Calculated properties

Compound & Symmetry & System & Functional & Remark & Result & lab value \\
\hline
(0001) hexagonal close-packed Tb surface & - & 5.8 Å film & MACE-MPA-0 (machine-learned potential) & not the ground state & surface formation energy 0.76 J/m² & - \\
(11$\bar{2}$0) w-AlN surface & - & 11.0 Å film & HSE06 & - & conduction band minimum below the vacuum level 2.46 eV & AlN (wurtzite, P63mc): electron affinity = 1.9 eV (298 K) \\
Ag$_2$As$_2$S$_3$Se$_3$ & Cm & - & PET-OMat-S (machine-learned potential) & - & bulk modulus 17 GPa & - \\
Sn$_3$ZrS$_8$ & R$\bar{3}$m & - & r2SCAN & - & length of lattice vector a 7.385 Å; lattice constant c 18.15 Å & - \\
BaSrHf2O6 & I-42m & - & SevenNet-0 (machine-learned potential) & - & volume 14.4 A^3/atom & - \\
HfZrSe2Te2 & Pm & - & PBE+D3(BJ) & - & length of lattice vector a 6.359 Å; unit-cell parameter b 3.795 Å; lattice constant c 6.586 Å; crystal density 7.134 g/cm^3; average nearest-neighbor distance 2.734 Å; conventional-cell β 90.06 deg & - \\
(1 0 0) CoMnB$_2$ surface & Pmn2$_1$ & 7.6 Å film & PBE & - & electronic density of states near the Fermi level (within about 0.2 eV) 0.482 states/eV per atom; spin polarisation in the vicinity of the Fermi level -51.70 %; maximum local spin moment 2.676 μB & - \\
AlKF$_4$ & - & (100) film, about 7 Å thick (on the ordered crystal's own axes), with H for the outermost F & PBE & - & theoretical E$_g$ 5.58 eV & - \\
PtSeTe & P3m1 & - & PBEsol & - & ΔE$_f$ -0.41 eV atom⁻¹ & - \\
Al3BN4 & Cmc21 & neutral Al interstitial, 32-atom cell & r2SCAN & - & total spin moment m$_s$ of the cell 1 μB; maximum local spin moment 0.158 μB & - \\
(0001) β-Si$_3$N$_4$ surface & P6$_3$/m & 7.3 Å film & PBEsol & - & theoretical E$_g$ 1.82 eV & bulk Si3N4 (amorphous): band gap = 5.0 eV (stoichiometric) \\
(1 1 0) InSc$_3$YN$_5$ surface & I4mm & 9.2 Å film & LDA & - & theoretical E$_g$ 0.64 eV & - \\